DFT results

## W₇Ge (space group P4/mmm)
DFT-r2SCAN results
net magnetic moment: 0.0 μB/atom

## Ni₂MoO₆ (space group C222)
r2SCAN+U results
formation energy: -1.4 eV/atom

## Zn₃InGaN₄ (space group C2)
DFT-r2SCAN results
volume: 15 Å³/atom

## CaH₂ (space group Fm3̄m)
DFT-r2SCAN results
density: 1.76 g/cm³
cohesive energy: 2.90 eV/atom
observed: CaH2 (Pnma): cohesive energy 2.75 eV per atom; CaH2 (orthorhombic, Pnma): density 1.9 g/cm³ (calculated from unit cell)

## Mg₂Sc₂Te₅ (space group C2/m)
DFT-r2SCAN results
calculated least direct gap: 0.94 eV

## SrAgNbO₄ (space group Cmc2₁)
DFT-r2SCAN results
density: 6.02 g/cm³
cohesive energy: 5.67 eV/atom

## TiNbNi2 (space group P4/mmm)
DFT-r2SCAN results
net magnetic moment: 0.0 μB/atom

## K₄FeTe₃ (space group P6̄m2)
DFT-r2SCAN results
largest atomic moment: 3.31 μB
magnetisation: 0.00 T
lead of parallel spins over the best other order: -13 meV per magnetic atom

## CuAl2SbO6 (space group P1)
r2SCAN+rVV10 results
volume: 10 Å³/atom

## WAs₂ (space group C2/m)
r2SCAN+rVV10 results
formation energy: -0.1 eV/atom

## MgSiO₃ (space group P6₃/mmc)
DFT-r2SCAN results
calculated least direct gap: 4.63 eV
observed: MgSiO3 (enstatite, Pbca): band gap 8.8 eV (300 K, normal-incidence specular reflectance)

## NbV2C2Se2 (space group P-3m1)
DFT-r2SCAN results
density: 6.28 g/cm³
energy above competing phases: 155 meV/atom
cohesive energy: 5.81 eV/atom
states at Fermi level: 0.31 per eV per atom

## NiPd11Tl4H3 (space group Pmmm)
r2SCAN+DMFT at 600 K with a fixed double counting, paramagnetic results
paramagnet's gap by DMFT: 0.0 eV
mass enhancement by DMFT: 1.27
electronic heat capacity coefficient γ by DMFT, per formula unit: 9.3 mJ/(mol K²)
largest instantaneous local moment along one axis by DMFT: 0.97 μB
paramagnet's largest lasting local moment along one axis by DMFT: 0.24 μB

## BaSrYNbO₆ (space group P4₂/n)
DFT-r2SCAN results
bulk modulus: 146 GPa

## Fe₅Si₂S (space group R3̄m)
DFT-r2SCAN results
largest atomic moment: 3.33 μB
magnetisation: 0.15 T
size of the spin polarisation at Fermi level: 42 %
lead of parallel spins over the best other order: -12 meV per magnetic atom

## Ca2(C2O4)(O2) (space group C2/m), (20-1) surface
DFT-r2SCAN results
surface energy: 0.4 J/m2
observed: Ca2(C2O4)(O2) (R-3c): surface energy 0.23 J/m² (experimental)

## Fe7Al (space group C2/m), (131) surface
DFT-r2SCAN results
work function: 3.8 eV

## Ti₂NbAl₂ (space group Imm2)
DFT-r2SCAN results
density: 4.85 g/cm³
energy above competing phases: 57 meV/atom
cohesive energy: 4.94 eV/atom
states at Fermi level: 0.56 per eV per atom

## LaCu2InO5 (space group P1)
DFT-r2SCAN results
density: 6.29 g/cm³
energy above competing phases: 51 meV/atom
cohesive energy: 4.99 eV/atom

## Bi₂Tc₂O₇ (space group Ima2)
DFT-r2SCAN results
largest atomic moment: 1.62 μB
magnetisation: 0.00 T
lead of parallel spins over the best other order: -128 meV per magnetic atom

## Mn₄WO₅ (space group I4/m)
r2SCAN+U results
largest atomic moment: 4.23 μB
magnetisation: 0.00 T
size of the spin polarisation at Fermi level: 0.00 %
lead of parallel spins over the best other order: -48 meV per magnetic atom

## CsScGeSe₄ (space group I4̄), gap: G0W0, wavelength: 589, thickness: 500
r2SCAN with independent particles and G0W0's gap, where absorption reaches 1 per μm results
remark: by direct transitions alone, 0.17 eV above the indirect gap
photon energy at which absorption reaches 1 per μm: 4.04 eV

## K₃VO₄ (space group I4̄2m)
DFT-HSE06 results
calculated least direct gap: 5.52 eV

## CsFeSiO4 (space group F-43m)
DFT-r2SCAN results
net magnetic moment: 0.0 μB/atom